Simulation summary

BaAgAlF6 [P312] was studied in r2SCAN, where its slope of Eg versus pressure equals 8.2 meV/GPa, its theoretical ∂Eg/∂(ln V) equals -0.44 eV, its theoretical logarithmic volume derivative of the minimum direct bandgap equals -0.59 eV and its inverse volume compressibility equals 53.7 GPa.
Bi₃Se₅O₁₄F [P2₁] was studied in r2SCAN, where its slope of Eg versus pressure equals -43.9 meV/GPa, its theoretical ∂Eg/∂(ln V) equals 1.33 eV, its theoretical logarithmic volume derivative of the minimum direct bandgap equals 1.07 eV and its inverse volume compressibility equals 30.2 GPa.
Within r2SCAN+rVV10, C₂₄H₁₀N₂Na₂O₁₈Zn₄ [C2/m] is found to have a slope of Eg versus pressure of -20.2 meV/GPa, a theoretical ∂Eg/∂(ln V) of 0.63 eV, a theoretical logarithmic volume derivative of the minimum direct bandgap of 0.35 eV and an inverse volume compressibility of 31.2 GPa.
Experimentally, NiS (P63/mmc) has a bulk modulus of 156 GPa (NiAs type, isothermal, powder XRD). alpha-NiS was studied in r2SCAN, where its slope of Eg versus pressure equals -20.7 meV/GPa, its theoretical ∂Eg/∂(ln V) equals 2.33 eV, its theoretical logarithmic volume derivative of the minimum direct bandgap equals 1.83 eV, its logarithmic derivative of the magnetic moment with respect to volume equals 0.84 and its inverse volume compressibility equals 113 GPa.